crystal & space group & case & functional & remark & result \\
\hline
Zn$_{5}$S$_{3}$Te$_{2}$ & C2 & - & DFT (PBEsol) & - & relative permittivity ε$_{r}$ (electronic contribution, averaged over directions) 7.462; isotropically averaged refractive index n(λ → ∞) 2.732 \\
Cs$_{2}$CdZn$_{2}$O$_{4}$ & C2/m & - & DFT (PBEsol) & - & mean atomic volume 17.1 Å3/atom \\
TaWMo$_{2}$N$_{4}$ & P$\bar{3}$m1 & 12 GPa & r2SCAN-L & - & mean atomic volume 10.0 Å3/atom \\
half-Heusler ScPdSb & F$\bar{4}$3m & - & vdW-DF-cx & - & ΔH$_{f}$ -1.02 eV per atom \\
Cs$_{2}$K$_{3}$NaH$_{4}$Br$_{2}$ & Amm2 & - & PET-MAD-S 1.6+D3(BJ) (machine-learned potential) & without LO-TO splitting & highest Γ-point phonon frequency 895 cm⁻¹ \\
NbV$_{2}$Au$_{3}$ & P4/mmm & with the lattice vectors of NbV$_{2}$Rh$_{3}$ & SCAN & - & density of states within about 0.2 eV of the Fermi energy 0.783 states/eV per atom \\
MgHgS$_{2}$ & P$\bar{4}$m2 & - & DFT-LDA & - & ΔH$_{f}$ -0.90 eV per atom \\
Mg3Zn2O5 & R-3m & at 4 GPa & GW (G0W0@r2SCAN) & - & computed band gap 5.51 eV \\
La$_{4}$Hf$_{3}$ZrGe$_{4}$ & C2/m & - & DFT (PBEsol) & - & density of states within about 0.4 eV of the Fermi energy 1.188 states/eV per atom; highest Gamma-point phonon wavenumber of the calculated cell 204.9 cm⁻¹; mixing energy relative to LaZrGe and LaHfGe in the I4/mmm structure 0.060 meV per atom \\
Be5Ti & P6/mmm & on the lattice of Be5Zr & r2SCAN meta-GGA & - & nearest-neighbor distance averaged over all atoms 2.252 Å; average Ti-site bond length (18 nearest neighbors) 2.788 Å \\
Mg$_{3}$ZnS$_{4}$ & I$\bar{4}$2m & - & DSH & - & computed band gap 5.10 eV \\
WAl & Fd$\bar{3}$m & - & PET-OMAD-S (machine-learned potential) & - & relative energy E$_{rel}$ (reference: P4/nmm structure) 104.4 meV per atom \\
K$_{5}$H$_{4}$Cl & Immm & with the lattice vectors of Rb$_{5}$H$_{4}$Cl & r2SCAN meta-GGA & without LO-TO splitting & highest Γ-point phonon frequency 634 cm⁻¹ \\
CaCuSi2 & P63/mmc & - & SOGGA & without LO-TO splitting & highest Γ-point phonon frequency 324 cm⁻¹ \\
AuGeAs2 & C2/m & +1.5% biaxial strain in the (010) plane & r2SCAN meta-GGA & - & density of states within about 0.2 eV of the Fermi energy 0.338 states/eV per atom; average electron speed at the Fermi level 9.093 10⁵ m/s; total energy per atom referenced to zero strain 3.792 meV per atom; mean in-plane stress σ$_{∥}$ (positive = tensile) 2.024 GPa \\
InNbCu$_{4}$ & F$\bar{4}$3m & - & MS0 & - & density of states within about 0.2 eV of the Fermi energy 0.541 states/eV per atom; spin polarization P close to the Fermi level 74.02 %; highest spin magnetic moment among all atomic sites 1.175 μB \\